DFT-HSE06 gives the (010) surface of IrPdSi2 (No. 11) (film 5.3 angstroms in thickness) (remark: doubtful: it includes the strain energy of another functional's geometry) a surface energy of 1.94 J/m². PET-OMAD-S (machine-learned potential) predicts that the (101) surface of Rh2Pt (No. 139) (film 10.5 angstroms in thickness) has a surface energy of 2.36 J/m².